Calculated properties

Q: What does r²SCAN give for Z-phase NbCrN?
A: The DOS within ~0.2 eV of E<sub>F</sub> is 0.364 states/eV per atom.

Task: estimate the GGA-PBEsol result for the (100) surface of IrPtGeSi (Pmn2<sub>1</sub>) (3.6 Å thick film).
Answer: DOS within ~0.2 eV of E<sub>F</sub> 0.476 states/eV per atom

Task: estimate the GGA-PBEsol result for the (100) surface of zirconium nickel silicide ZrNiSi<sub>2</sub> (Pmn2<sub>1</sub>) (7.7 Å thick film).
Answer: DOS within ~0.2 eV of E<sub>F</sub> 0.355 states/eV per atom

Task: estimate the revPBE result for the (001) surface of niobium aluminum telluride Nb<sub>4</sub>AlTe<sub>8</sub> (F-43m) (5.6 Å thick film).
Answer: DOS within ~0.2 eV of E<sub>F</sub> 0.968 states/eV per atom

Q: What does PBE+rVV10L give for a freestanding sheet of niobium molybdenum selenide NbMoSe<sub>4</sub> (Pmma) (1 monolayer)?
A: The DOS within ~0.2 eV of E<sub>F</sub> is 0.694 states/eV per atom.

Q: What does r2SCAN+SOC give for the (11-20) surface of CoNiGeSi3 (R3m) (3.9 Å film)?
A: The DOS within ~0.2 eV of E<sub>F</sub> is 0.460 states/eV per atom.

Q: What does GGA-PBEsol give for the (110) surface of Fe-Cu compound FeCu (P4/mmm) (5.2 Å thick film)?
A: The DOS within ~0.2 eV of E<sub>F</sub> is 1.092 states/eV per atom, the degree of spin polarisation around E<sub>F</sub> is -69.09 % and the max. atomic spin moment m<sub>s</sub> is 2.899 μ_B.

Task: estimate the PW91 result for the (100) surface of Ni2Si (Pnma) (9.8 Å film).
Answer: DOS within ~0.2 eV of E<sub>F</sub> 0.479 states/eV per atom